Simulation summary

formula  symmetry  system  method  remark  result
cubic barium zirconium oxide  Pm-3m  -  PBE  -  lowest optical phonon at the zone centre (negative if imaginary) 98.38 cm⁻¹
Nb-Mo-Al compound NbMo2Al6  C222  -  MACE-MPA-0 (machine-learned potential)  -  lowest optical phonon at the zone centre (negative if imaginary) -56.99 cm⁻¹
Al2BN3  -  ultrathin sheet  PBEsol  -  lowest optical phonon at the zone centre (negative if imaginary) 193.6 cm⁻¹
Cs2NiAuF6  Fm-3m  -  CHGNet 0.3.0 (machine-learned potential)  -  lowest optical phonon at the zone centre (negative if imaginary) -51.91 cm⁻¹
spinel CdSe4Y2  -  -  PBE  -  lowest optical phonon at the zone centre (negative if imaginary) 45.38 cm⁻¹
As3In4Sb  P-43m  -  MACE-MPA-0 (machine-learned potential)  -  lowest optical phonon at the zone centre (negative if imaginary) 47.81 cm⁻¹
Ga4S2SeTe  P3m1  -  PET-OMAD-S+D3(BJ) (machine-learned potential)  -  lowest optical phonon at the zone centre (negative if imaginary) 29.81 cm⁻¹
Cd2SSe  P-4m2  -  PBE+D3(BJ)  -  lowest optical phonon at the zone centre (negative if imaginary) 44.27 cm⁻¹
Mg2HgSeTe2  I-4m2  +3.6% biaxial strain in the (001) plane, other dimensions held  PBEsol  -  lowest optical phonon at the zone centre (negative if imaginary) 32.22 cm⁻¹
indium aluminum antimonide InAlSb2  R3m  under +4.5% shear between [11-20] and [0001]  PBE+D3  -  lowest optical phonon at the zone centre (negative if imaginary) 38.96 cm⁻¹
palladium niobium telluride Pd3Nb2Te8  Pbam  -  PBE  -  lowest optical phonon at the zone centre (negative if imaginary) 10.34 cm⁻¹
indium gallium antimonide In2GaSb3  I-4m2  -  PBE+D3(BJ)  -  lowest optical phonon at the zone centre (negative if imaginary) 14.60 cm⁻¹
Rb2CaH4  I4/mmm  -3% biaxial strain in the (110) plane  PET-MAD-S 1.6 (machine-learned potential)  -  lowest optical phonon at the zone centre (negative if imaginary) 59.97 cm⁻¹
calcite-type iron(III) borate  -  -  PBEsol  not the ground state  lowest optical phonon at the zone centre (negative if imaginary) 196.1 cm⁻¹
indium(II) telluride (InTe)  -  ultrathin sheet  SevenNet-l3i5 (machine-learned potential)  -  lowest optical phonon at the zone centre (negative if imaginary) 22.28 cm⁻¹
AlB2InP4  Amm2  -1% uniaxial deformation along [001]  PET-MAD-S 1.6+D3(BJ) (machine-learned potential)  -  lowest optical phonon at the zone centre (negative if imaginary) 68.55 cm⁻¹
CSnTi2  P6_3/mmc  constrained to the Hf2CSn lattice  PBE  -  lowest optical phonon at the zone centre (negative if imaginary) 45.90 cm⁻¹
tungsten molybdenum selenide WMoSe6  Cmmm  -  PET-OMAD-S (machine-learned potential)  -  lowest optical phonon at the zone centre (negative if imaginary) -110.2 cm⁻¹
boron monophosphide (BP)  P-6m2  biaxial ε∥ = +2%, (0001) plane  rev-vdW-DF2  -  lowest optical phonon at the zone centre (negative if imaginary) 40.44 cm⁻¹
Al2As3In4P3  Pmm2  -  PBEsol  -  lowest optical phonon at the zone centre (negative if imaginary) 41.67 cm⁻¹
cadmium gallium indium oxide Cd2GaIn3O8  R-3m  -  MACE-MPA-0 (machine-learned potential)  -  lowest optical phonon at the zone centre (negative if imaginary) 82.57 cm⁻¹
As2GeS2Te2  I-4m2  -  PET-MAD-S 1.6 (machine-learned potential)  -  lowest optical phonon at the zone centre (negative if imaginary) -175.1 cm⁻¹
cadmium zinc telluride CdZnTe2  R3m  biaxial ε∥ = -2.25%, (0001) plane  MACE-MPA-0 (machine-learned potential)  -  lowest optical phonon at the zone centre (negative if imaginary) 31.42 cm⁻¹
GeO4Sn  I-4  constrained to the SnSiO4 lattice  PBE  -  lowest optical phonon at the zone centre (negative if imaginary) 125.3 cm⁻¹; mean electronic relative permittivity 2.994; long-wavelength refractive index (mean over directions) 1.730; birefringence (extraordinary less ordinary index) 0.024
AsGa2P  P3m1  constrained to the Al2PAs lattice  PBEsol  -  lowest optical phonon at the zone centre (negative if imaginary) 63.51 cm⁻¹
GeSi  R-3m  -  LDA  -  lowest optical phonon at the zone centre (negative if imaginary) 87.55 cm⁻¹
SnSiO4  Cmmm  -1% biaxial strain in the (001) plane  PBE  -  lowest optical phonon at the zone centre (negative if imaginary) 136.7 cm⁻¹; mean electronic relative permittivity 4.156
BiCl9Rb3Sb  P3m1  -  PET-MAD-S 1.6 (machine-learned potential)  -  lowest optical phonon at the zone centre (negative if imaginary) -39.84 cm⁻¹
Be2SbI  P3m1  -  PET-OMat-S+D3(BJ) (machine-learned potential)  -  lowest optical phonon at the zone centre (negative if imaginary) 46.60 cm⁻¹
B2 RuAl  Pm-3m  -2.4% biaxial strain in the (001) plane  PBE  -  lowest optical phonon at the zone centre (negative if imaginary) 321.9 cm⁻¹
CHfSiSn  P3m1  -  PET-OMat-S (machine-learned potential)  -  lowest optical phonon at the zone centre (negative if imaginary) -47.41 cm⁻¹
dilithium oxide (Li2O)  Fm-3m  -  MACE-MPA-0 (machine-learned potential)  -  lowest optical phonon at the zone centre (negative if imaginary) 347.7 cm⁻¹